1. diamond cubic Si (Fd-3m, no. 227), Ta interstitial (Ta_i), net spin 2 μB at charge +1 and 1 μB at charge 0: HSE06 + one-dimensional multiphonon theory (remark: the spin is unsure; from an extrapolated curve; other routes probably dominate; such values missed their lab check badly, and real capture can be far faster) direct multiphonon capture cross-section at 450 K (hole capture at charge 0) 9e-23 cm², direct multiphonon capture coefficient at 300 K (hole capture at charge 0) 4.2e-17 cm³/s, activation energy of the capture cross-section near 300 K (hole capture at charge 0) 0.21 eV